| formula | space group | case | theory | remark | result |
|---|---|---|---|---|---|
| In3PAs2 | P-3m1 | neutral indium vacancy (next to 6 As), relative to the pure elements, supercell of 24 atoms | DFT (PBEsol) | - | energy of formation 2.02 eV |
| (100)-oriented SnAg2Ca surface | Pmmn | 12.2 Å thick film | v2-sregTM | - | electron work function 3.79 eV |
| (001)-oriented Zn2Zr3O surface | P4132 | 7.2 Å thick film | DFT (r2SCAN) | - | mean NN distance 2.308 angstrom; film thickness t from the outermost nuclear positions 6.431 angstrom; minimum nearest-neighbour distance 2.048 angstrom |
| Ga3Al5As6Sb2 | Cm | Sn substituting for Sb (next to 3 Al and 1 Ga), 1 in 6 | hybrid DFT (HSE06) | doubtful: it includes the strain energy of another functional's geometry | energy of substitution 1.22 eV |
| RhTi2 | I4/mmm | antimony-for-titanium substitution, 25% Sb substitution | DFT (PBEsol) | - | mean density of states in a window of roughly ±0.4 eV centred on E_F 0.754 states/eV per atom |
| YZnSbO | P4/nmm | (100) surface, 8.1 Å film | MACE-MPA-0 (machine-learned potential) | - | specific surface energy 0.65 J/m^2 |
| Ta2InSe2S2 | Cm | neutral Se vacancy, 35-atom cell | DFT (r2SCAN) | - | average nearest-neighbor outward relaxation at the defect site -0.055 angstrom; largest atomic shift in the host crystal 0.315 angstrom |
| GaTaO4 | Pna21 | (010) surface, 4.6 Å film | hybrid DFT (HSE06) | - | valence band maximum below the vacuum level 9.17 eV |
| Al2GaInN4 | I-42m | neutral gallium-on-aluminum antisite defect, supercell size: 32 atoms | DFT (r2SCAN) | - | average nearest-neighbor outward relaxation at the defect site 0.050 angstrom; largest atomic shift in the host crystal 0.050 angstrom |
| BiHg4Ba4K4Sb3 | P-43m | - | SevenNet-l3i5 (machine-learned potential) | - | volume per atom 38.4 Å³/atom |
| (10-10)-oriented Ga2VZr6 surface | P-62m | 19.6 Å thick film | vdW-DF3-opt2 | doubtful: it includes the strain energy of another functional's geometry | specific surface energy 1.85 J/m^2 |
| Sc4Sb2PS | Cmmm | - | DFT (r2SCAN) | - | ρ_calc 4.560 g/cm³; mean NN distance 2.780 angstrom; a 7.951 angstrom; lattice constant b 11.24 angstrom; c 3.964 angstrom; avg. distance from Sb to its 6 NNs 2.809 angstrom |
| Au3Pt | - | (11-20) film, around 7 Å thick, {110} surface in the parent cubic setting, substitutional Ni on the outermost Au sites | PBEsol+DMFT | - | largest long-lived d-shell local moment in the paramagnetic state 0.856 μ_B; largest instantaneous d-shell magnetic moment 1.044 μ_B; quasiparticle mass enhancement 3.825 |
| IrHfCa | P4/nmm | - | r²SCAN+SOC | doubtful: it includes the strain energy of another functional's geometry | heat of formation -0.67 eV atom⁻¹ |
| Pd9TaSb2 | P4/mmm | neutral tantalum-on-palladium antisite defect (site 4 of 4), supercell size: 24 atoms | DFT (r2SCAN) | - | average nearest-neighbor outward relaxation at the defect site 0.014 angstrom; largest atomic shift in the host crystal 0.164 angstrom |
| (100)-oriented In2Ag2Ba surface | P4/nmm | 9.5 Å thick film | DFT (r2SCAN) | doubtful: the cells may differ in a second way, such as a distortion that only some of them made, so their differences needn't come from the stated change | specific surface energy 0.69 J/m^2 |